* Hf3Sn5S12 [R-3m]: r2SCAN+rVV10 width of the spectral range with hyperbolic behavior 0.34 eV, C* 12, L* 53, a* (+ red, − green) 3, b* -11, minimum plasma energy over polarizations 0.03 eV
* Li4CuZnSi2 [P-6m2]: r2SCAN width of the spectral range with hyperbolic behavior 0.69 eV, C* 4, L* 64, a* (+ red, − green) -1, b* -4, minimum plasma energy over polarizations 0.44 eV
* Np2Cr2C3 [C2/m]: r2SCAN width of the spectral range with hyperbolic behavior 0.00 eV, C* 4, L* 78, a* (+ red, − green) 1, b* 4, solar absorptance αs (flat surface) 44 %
* trigonal IrPdPt [P-3m1, No. 164]: r2SCAN+rVV10 width of the spectral range with hyperbolic behavior 0.00 eV, C* 2, L* 90, a* (+ red, − green) 0.00, b* 2, minimum plasma energy over polarizations 5.62 eV
* rhombohedral ordered ScTe0.5Se0.5 [R3m, No. 160]: r2SCAN width of the spectral range with hyperbolic behavior 0.00 eV, C* 8, L* 63, a* (+ red, − green) 7, b* 4, solar absorptance αs (flat surface) 53 %
* LaIr3B2 [P6/mmm]: r2SCAN width of the spectral range with hyperbolic behavior 0.00 eV, C* 10, L* 78, a* (+ red, − green) -1, b* 10, minimum plasma energy over polarizations 3.47 eV
* Nb2N3 [Pnma]: r2SCAN width of the spectral range with hyperbolic behavior 0.00 eV, C* 1, L* 69, a* (+ red, − green) 0.00, b* -1, minimum plasma energy over polarizations 1.67 eV
* trigonal BaZr2N3 [P-3m1, No. 164]: r2SCAN width of the spectral range with hyperbolic behavior 0.00 eV, C* 22, L* 43, a* (+ red, − green) -1, b* -22, minimum plasma energy over polarizations 2.61 eV
* tetragonal CoCu6Ga3 [P4/mmm, No. 123]: r2SCAN width of the spectral range with hyperbolic behavior 0.00 eV, C* 17, L* 81, a* (+ red, − green) 5, b* 16, minimum plasma energy over polarizations 5.78 eV
* tetragonal divanadium carbide (V2C) [P4_2/mnm, No. 136]: r2SCAN width of the spectral range with hyperbolic behavior 0.00 eV, C* 3, L* 78, a* (+ red, − green) -2, b* 2, minimum plasma energy over polarizations 3.93 eV
* tetragonal Ta3N4 [I4/mmm, No. 139]: r2SCAN+rVV10 width of the spectral range with hyperbolic behavior 0.84 eV, C* 25, L* 84, a* (+ red, − green) 4, b* 25, minimum plasma energy over polarizations 3.21 eV
* orthorhombic ruthenium dioxide (RuO2) [Pbcn, No. 60]: r2SCAN+rVV10 width of the spectral range with hyperbolic behavior 0.00 eV, C* 24, L* 66, a* (+ red, − green) 16, b* 17, solar absorptance αs (flat surface) 51 %
* tetragonal Pt2AlSi3 [P-4m2, No. 115]: r2SCAN width of the spectral range with hyperbolic behavior 0.00 eV, C* 8, L* 66, a* (+ red, − green) 8, b* 3, minimum plasma energy over polarizations 5.54 eV
* tetragonal MgCuGa2 [P4_2/mnm, No. 136]: r2SCAN width of the spectral range with hyperbolic behavior 0.00 eV, C* 2, L* 89, a* (+ red, − green) 1, b* -2, minimum plasma energy over polarizations 6.15 eV
* trigonal NdAl2C2 [P-3m1, No. 164]: r2SCAN width of the spectral range with hyperbolic behavior 1.05 eV, C* 5, L* 58, a* (+ red, − green) 2, b* -4, minimum plasma energy over polarizations 1.95 eV
* NbWO4 [I41md]: r2SCAN width of the spectral range with hyperbolic behavior 0.18 eV, C* 5, L* 58, a* (+ red, − green) 3, b* 4, minimum plasma energy over polarizations 1.55 eV